Simulation summary

- bimolecular gas-phase exchange BBr3 + Zn(C2H5)2 → BBr2CH2CH3 + Zn(C2H5)Br: transition-state theory with Eckart tunneling on ωB97M-V//ωB97X-D3(BJ) (remark: not checked against measurements) log10 of the reaction probability per collision (100 °C, high-pressure limit) -7.3, log10 of the reaction probability per collision (200 °C, high-pressure limit) -7.1, log10 of the reaction probability per collision (300 °C, high-pressure limit) -6.9, log10 of the reaction probability per collision (400 °C, high-pressure limit) -6.8
- rutile polymorph of TiO2, (101) film at -3% biaxial strain, space group P21/c, the ideal rutile cell's axes: DFT-LDA (remark: not checked against measurements) lattice constant a 4.496 Å, lattice constant b 4.415 Å, lattice constant c 2.939 Å, volume per formula unit 29.14 Å³, largest deviation of a cell angle from 90° 2.9 degrees
- bare TiN(100), ordered monolayer of the thiol C8H18S (R-SH → RS* + ½ H2, R = octyl), 4.48 molecules per nm², 2 per cell: rev-vdW-DF2 (remark: not checked against measurements) reaction energy per molecule (from the uncoated surface and the gas, negative if favourable) -1.78 eV, reaction energy per area (from the uncoated surface and the gas, negative if favourable) -8.0 eV/nm², work function of the uncoated surface 3.19 eV
- Cu in Fm-3m, cleavage through a sheet of Ag on Cu sites in the (111) plane, 4.52 Ag per nm² or 1 per 4 primitive cells of the plane, neutral cell, cut between atomic planes 2.06 Å apart: RPBE on rescaled r2SCAN geometries (remark: not checked against measurements) change in the rigid work of separation per Ag atom (from the pure crystal's) -0.36 eV, peak traction (in rigid separation, estimated at r2SCAN's peak opening) 15.5 GPa, relative change in the peak traction (from the pure crystal's, estimated at r2SCAN's peak opening) -10.3 %